Calculated properties

formula	case	functional	remark	result
TaO(OH)₂-NHTaO(OH)₂ + H₃O⁺ acid hydrolysis reaction (aq, Ta–N cleavage, cluster model of oxidized Ta nitride surface)	hydrolysis reaction, 3 additional explicit waters, etchant concentration 1 mol/L	ωB97M-V/C-PCM//B3LYP-D4	this method missed its lab check; includes the metal's uptake of water; the metal may hold too few waters; forms with a further bridge, which can be much lower, were left out	complexation free energy at 25 °C (reactant complex minus separated reactants) -175.7 kJ/mol; transition-state Gibbs energy with respect to the separated reactants (Ta–N scission, 25 °C) -111.1 kJ/mol; ΔG of the product complex vs. separated reactants (25 °C) -209.9 kJ/mol
oxidative attack of aqueous ClO⁻ on the Ge–Si bond of the GeH(OH)₂–SiH₃ cluster model of SiGe	microsolvated by 3 additional H2O, c(etchant) = 1 mol/L, oxidation in multiple steps	ωB97M-V/C-PCM//B3LYP-D4	this method missed its lab check	complexation free energy at 25 °C (reactant complex minus separated reactants) 16.4 kJ/mol; Gibbs free energy of the first transition state (Si-O bond formation) relative to the separated reactants at 25 °C 26.4 kJ/mol; G(intermediate) − G(separated reactants) with the bond still intact at 25 °C 8.8 kJ/mol; Gibbs energy of the second transition state relative to the separated reactants (Ge-O forms, Ge-Si breaks and O-Cl breaks, 25 °C) 41.4 kJ/mol; ΔG of the product complex vs. separated reactants (25 °C) -435.0 kJ/mol